First-principles data

With r2SCAN, we obtain for Co at the Cu position in LaCuO2 (space group P63/mmc, no. 194) (1 in 8) a unit cell dimension a of 3.851 angstrom, a c-axis length of 11.25 angstrom, a ⟨dNN⟩ (dopant site, 2-fold coordination) of 1.760 angstrom and a relative change in mean atomic volume of -0.021 %.
With PBEsol, we obtain for the (010) surface of TiRu3P2 (space group Pmc21, no. 26) (20.4 Å film) an E_vac − EF of 4.02 eV.
With PBEsol, we obtain for Hf4GaSnN2 (space group P-6m2) an atomic volume of 15.7 Å3/atom.
Calculations on CoCuCr2O8 (space group C2/m) with MACE-MPA-0 (machine-learned potential) (remark: doubtful: the cell and its end members may not have kept one structure) yield an energy of mixing ΔE_mix (reference states: CuCrO4 and CoCrO4, both in space group Cmcm) of 0.694 meV per atom.
With r2SCAN, we obtain for the (001) surface of MgNi4As2 (space group P42/mnm) (9.1 Å film) an E_vac − EF of 4.67 eV.
Calculations on a two-dimensional (2D) nanosheet of MgBrAt (space group C2/m, no. 12) (2 layers) with HSE06+D3 yield a cleavage energy of 0.15 J m⁻².
With HSE06, we obtain for the (110) surface of NbCuAl (space group I4mm, no. 107) (12.2 Å film) a mean density of states in a window of roughly ±0.2 eV centred on EF of 0.356 states/eV per atom.
With HSE12s, we obtain for the (110) surface of MoNiCu2 (space group P4mm, no. 99) (9.1 Å film) a mean density of states in a window of roughly ±0.2 eV centred on EF of 0.522 states/eV per atom.
Calculations on As at the Sn position in Nb6FeSn2 (space group P31m, no. 157) (1 in 6) with HSE06 yield a mean density of states in a window of roughly ±0.4 eV centred on EF of 0.475 states/eV per atom.
With HSE06+D3, we obtain for a two-dimensional (2D) nanosheet of Hf2SnS4Se2 (space group Cm, no. 8) (2 layers) a cleavage energy of 0.23 J m⁻².
With HSE06+D3(BJ), we obtain for S substituting for At (site 1 of 2) in LaFAt2 (space group R3m) (1 in 14) a theoretical largest energy gap near the Fermi level of 3.135 eV and a theoretical highest occupied to lowest unoccupied eigenvalue gap of 0.000 eV.
Calculations on a neutral Ta antisite on the W site (next to 4 Ta, 1 V and 9 W) in TaVW4 (space group P4/mmm, no. 123) (24-atom cell) with HSE06 yield a mean density of states in a window of roughly ±0.4 eV centred on EF of 0.476 states/eV per atom.
Calculations on a neutral O interstitial in ScHf2Pt9 (space group P4/mmm, no. 123) (24-atom cell, from the pure elements) with r2SCAN yield a ΔEf of 1.15 eV.
With r2SCAN, we obtain for the (101) surface of HfTaAg (space group P4/nmm, no. 129) (12.8 Å film) an E_vac − EF of 3.98 eV.
Calculations on a neutral Ar interstitial in RaThN2 (space group P63/mmc, no. 194) (32-atom cell) with DD-RSH-CAM yield a theoretical largest energy gap near the Fermi level of 1.610 eV and a theoretical highest occupied to lowest unoccupied eigenvalue gap of 1.610 eV.
Calculations on a neutral Pt interstitial in BaPtAl6 (space group P4/mmm, no. 123) (32-atom cell, from the pure elements) with rSCAN (remark: doubtful: it includes the strain energy of another functional's geometry) yield a ΔEf of -0.80 eV.